{"formula": "Rb5KAsBi", "sg": "P3m1, #156", "xc": "optB88-vdW", "remark": "doubtful: it includes the strain energy of another functional's geometry", "enthalpy of mixing ΔH_mix from the P-6m2 end members K6AsBi and Rb6AsBi [meV atom⁻¹]": 6.913}